Q: What does r2SCAN on r2SCAN+rVV10 geometries give for a Cl atom (bonded to O and Zr of the surface; accepting an H bond from O) of reacted Cl2 (split into Cl (on Zr) and ClHO (with OH from the slab, on Zr)) on hydroxylated m-ZrO2(-111) at a bridging OH coverage of 4.5 nm⁻² (coverage 0.75 per nm²) (remark: other products may be lower; less sure, as electrons probably drifted into a level that the hole pulls down)?
A: The net Bader charge of the core-ionized chlorine atom, core-hole charge included is 0.47 e and the extra electrons in the adsorbate's Bader volumes with the core hole relative to the ground state (overestimate of charge transfer) is 0.51.

Q: What does r2SCAN on r2SCAN+rVV10 geometries give for a Cl atom (bonded to Ta, and to Ti of the surface; one of 4 alike) of intact adsorbed TaCl5 on bare (100) face of TiN (coverage 0.86 per nm²)?
A: The atoms-in-molecules (AIM) charge on Cl in the ground state is -0.64 e, the net Bader charge of the core-ionized chlorine atom, core-hole charge included is -0.05 e and the extra electrons in the adsorbate's Bader volumes with the core hole relative to the ground state (overestimate of charge transfer) is 0.71.

Task: estimate the r2SCAN on r2SCAN+rVV10 geometries result for a Cl atom (bonded to Zr, and to Al of the surface; one of 4 alike) of intact adsorbed ZrCl4 on bare (10-10) face of AlN (coverage 1.08 per nm²).
Answer: atoms-in-molecules (AIM) charge on Cl in the ground state -0.77 e, net Bader charge of the core-ionized chlorine atom, core-hole charge included -0.03 e, extra electrons in the adsorbate's Bader volumes with the core hole relative to the ground state (overestimate of charge transfer) 0.22 and spread of initial-state Cl 2p3/2 binding-energy shifts over like sites (maximum minus minimum) 0.13 eV

Task: estimate the r2SCAN on r2SCAN+rVV10 geometries result for a Cl atom (in Cl2In; bonded to In) of reacted InCl3 (split into Cl2In (on Ir) and Cl (on Ir)) on uncovered (111) face of iridium (coverage 0.98 per nm²) (remark: other products may be lower).
Answer: atoms-in-molecules (AIM) charge on Cl in the ground state -0.54 e

Q: What does r2SCAN on r2SCAN+rVV10 geometries give for a Cl atom (bonded to 3 Rh of the surface) of reacted SiMe3Cl (split into C2H6Si (on Rh), CH3 (on Rh) and Cl (on Rh)) on uncovered (111) face of rhodium (coverage 1.01 per nm²) (remark: other products may be lower)?
A: The atoms-in-molecules (AIM) charge on Cl in the ground state is -0.43 e, the net Bader charge of the core-ionized chlorine atom, core-hole charge included is -0.03 e and the extra electrons in the adsorbate's Bader volumes with the core hole relative to the ground state (overestimate of charge transfer) is 0.66.

Task: estimate the r2SCAN on r2SCAN+rVV10 geometries result for a Cl atom (bonded to Ga of the surface) of reacted SiHCl3 (split into Cl2HSi (on O) and Cl (on Ga)) on amorphous InGaZnO4 with 6.9 OH per nm² (coverage 0.86 per nm²) (remark: one small patch, and a learned potential made the glass; the surface is metastable, as it has a lower form; other products may be lower).
Answer: atoms-in-molecules (AIM) charge on Cl in the ground state -0.63 e, net Bader charge of the core-ionized chlorine atom, core-hole charge included 0.10 e and extra electrons in the adsorbate's Bader volumes with the core hole relative to the ground state (overestimate of charge transfer) 0.24

Task: estimate the r2SCAN on r2SCAN+rVV10 geometries result for a Cl atom (bonded to Ta; Cl-Ta 2.33 Å) of intact adsorbed TaCl5 on amorphous Al2O3 with 7.2 F per nm² (coverage 0.90 per nm²) (remark: one small patch, and a learned potential made the glass; the surface is metastable, as it has a lower form; a bond of the surface opens).
Answer: atoms-in-molecules (AIM) charge on Cl in the ground state -0.54 e, net Bader charge of the core-ionized chlorine atom, core-hole charge included 0.10 e and extra electrons in the adsorbate's Bader volumes with the core hole relative to the ground state (overestimate of charge transfer) 0.18

Q: What does r2SCAN on r2SCAN+rVV10 geometries give for a Cl atom (in Cl2Si; bonded to Si) of reacted Si2Cl6 (split into ClSi (on W), Cl2Si (on W) and 3 × Cl (on W)) on uncovered (110) face of tungsten (coverage 0.88 per nm²) (remark: other products may be lower)?
A: The atoms-in-molecules (AIM) charge on Cl in the ground state is -0.74 e, the net Bader charge of the core-ionized chlorine atom, core-hole charge included is -0.06 e and the extra electrons in the adsorbate's Bader volumes with the core hole relative to the ground state (overestimate of charge transfer) is 0.89.

Q: What does r2SCAN on r2SCAN+rVV10 geometries give for a Cl atom (bonded to Zr; one of 2 alike) of intact adsorbed ZrCl4 on uncovered (111) face of aluminum (coverage 0.91 per nm²)?
A: The atoms-in-molecules (AIM) charge on Cl in the ground state is -0.64 e, the net Bader charge of the core-ionized chlorine atom, core-hole charge included is 0.00 e and the extra electrons in the adsorbate's Bader volumes with the core hole relative to the ground state (overestimate of charge transfer) is 0.70.

Task: estimate the r2SCAN on r2SCAN+rVV10 geometries result for a Cl atom (in C2H6ClSi; bonded to Si, and to Ru of the surface) of reacted SiMe2Cl2 (split into C2H6ClSi (on Ru) and Cl (on Ru)) on bare Ru(0001) (coverage 0.99 per nm²) (remark: other products may be lower).
Answer: atoms-in-molecules (AIM) charge on Cl in the ground state -0.67 e, net Bader charge of the core-ionized chlorine atom, core-hole charge included -0.08 e and extra electrons in the adsorbate's Bader volumes with the core hole relative to the ground state (overestimate of charge transfer) 0.65

Task: estimate the r2SCAN on r2SCAN+rVV10 geometries result for a Cl atom (in Cl4Ta; bonded to Ta) of reacted TaCl5 (split into Cl4Ta (on Si and Ti) and Cl (on Ti)) on bare C54-TiSi2(001) (coverage 0.64 per nm²) (remark: the thin slab distorts; the surface is metastable, as it has a lower form; other products may be lower).
Answer: atoms-in-molecules (AIM) charge on Cl in the ground state -0.66 e, net Bader charge of the core-ionized chlorine atom, core-hole charge included -0.04 e and extra electrons in the adsorbate's Bader volumes with the core hole relative to the ground state (overestimate of charge transfer) 0.62

Task: estimate the r2SCAN on r2SCAN+rVV10 geometries result for a Cl atom (in Cl3Hf; bonded to Hf; one of 3 alike) of the adsorbed product of the step O-H* + HfCl4 → O-HfCl3* + HCl on 4H-SiC(0001) with each outermost Si capped by one OH (coverage 1.02 per nm²) (remark: an idealized termination; the product may have lower forms).
Answer: atoms-in-molecules (AIM) charge on Cl in the ground state -0.60 e, net Bader charge of the core-ionized chlorine atom, core-hole charge included 0.11 e, extra electrons in the adsorbate's Bader volumes with the core hole relative to the ground state (overestimate of charge transfer) 0.17 and spread of initial-state Cl 2p3/2 binding-energy shifts over like sites (maximum minus minimum) 0.32 eV